Computed values

LiGaSe2 (P-4m2, No. 115)
functional: PET-MAD-S 1.6+D3(BJ) (machine-learned potential)
shear modulus (Hill average): 20.21 GPa
Young's modulus (Hill average): 52.30 GPa
elastic constant C11: 92.91 GPa
elastic constant C12: 10.97 GPa
elastic constant C13: 28.72 GPa
elastic constant C33: 59.78 GPa

ZnTl2SnAs4 (I-42m, No. 121)
functional: PBEsol
lowest optical phonon at the zone centre (negative if imaginary): 38.53 cm⁻¹

MnFe2Co3 (P4/mmm, No. 123), -2.4% isotropic strain within the (110) plane
functional: BLYP
net magnetic moment: 2.26 μB/atom

PbCd2ZnSe4 (Pm, No. 6), +2.4% isotropic strain within the (001) plane
functional: HSE06
remark: without LO-TO splitting
highest zone-center phonon frequency: 207 cm-1

LaVO4 (I41/a), started as I41/a
functional: HSE06
calculated smallest direct gap: 4.732 eV

PoGa2Te4 (I4/m, No. 87)
functional: r2SCAN
volume: 33.6 Å³/atom

Zn2ScAl3O8 (R-3m, No. 166)
functional: PBEsol
hole mass (harmonic mean over directions): 1.309 m_e
shear modulus (Hill average): 93.88 GPa
Young's modulus (Hill average): 241.1 GPa
elastic constant C11: 320.0 GPa
elastic constant C12: 115.2 GPa

Mg2La2Au2Si3Ge (C2)
functional: HISS
volume: 20.1 Å³/atom

SrAg2Se2 (P-3m1, No. 164)
functional: evGW0@PBEsol
calculated smallest direct gap: 1.312 eV

Ge4RuP4 (P1, No. 1)
functional: PBEsol
remark: doubtful
mean electronic relative permittivity: 17.75
long-wavelength refractive index (mean over directions): 4.214

InAl4N5 (R-3m, No. 166)
functional: PBEsol
shear modulus (Hill average): 179.0 GPa
Young's modulus (Hill average): 430.9 GPa
elastic constant C11: 516.7 GPa
elastic constant C12: 127.8 GPa
elastic constant C13: 76.65 GPa

MgLaCuAu (R3m, No. 160)
functional: WC
volume: 21.6 Å³/atom

Be2Si2BiSb3 (C2)
functional: TM
remark: doubtful: it includes the strain energy of another functional's geometry
formation energy: 0.19 eV/atom

ZrTa2C (Cmmm, No. 65), +2% biaxial strain in (001), no Poisson relaxation
functional: r2SCAN
calculated band gap: 0.00 eV

RbNiSbF6 (P3, No. 143)
functional: PBEsol
shear modulus (Hill average): 11.32 GPa
Young's modulus (Hill average): 29.24 GPa
elastic constant C11: 56.76 GPa
elastic constant C12: 34.30 GPa
elastic constant C13: 12.70 GPa
elastic constant C33: 19.83 GPa

YbWO4 (Cmmm, No. 65)
functional: PET-OMat-S (machine-learned potential)
lowest optical phonon at the zone centre (negative if imaginary): 52.24 cm⁻¹

NiPtAl2 (P4/mmm), +1.6% uniaxial strain along [001], other dimensions held
functional: PBEsol
remark: without LO-TO splitting
highest zone-center phonon frequency: 334 cm-1

Zr5VAu2 (P-4m2, No. 115)
functional: PBEsol+SOC
remark: not the ground state
density of states within about 0.4 eV of the Fermi level: 1.003 states/eV per atom
largest spin moment on one atom: 1.070 μB
largest orbital moment on one atom, in size: 0.029 μB

Ba3Pd3Zn3GaSi2 (Cm)
functional: N12
density of states within about 0.4 eV of the Fermi level: 0.556 states/eV per atom

Ca2BrCl7 (P1, No. 1)
functional: rVV10
remark: doubtful: it includes the strain energy of another functional's geometry
formation energy: -1.62 eV/atom

TaNbW2C3 (R3m, No. 160)
functional: PET-MAD-S 1.6 (machine-learned potential)
shear modulus (Hill average): 116.0 GPa
Young's modulus (Hill average): 305.7 GPa
elastic constant C11: 450.0 GPa
elastic constant C12: 172.7 GPa
elastic constant C13: 205.4 GPa
elastic constant C33: 446.5 GPa

PbCd2S3 (Imm2, No. 44)
functional: HSE06
calculated smallest direct gap: 2.661 eV

CsRb4F5 (C2/m, No. 12)
functional: r2SCAN
formation energy: -2.87 eV/atom

VWS4 (Amm2)
functional: BEEF-vdW
density of states within about 0.2 eV of the Fermi level: 0.225 states/eV per atom
spin polarisation near the Fermi level: -64.23 %
largest spin moment on one atom: 0.907 μB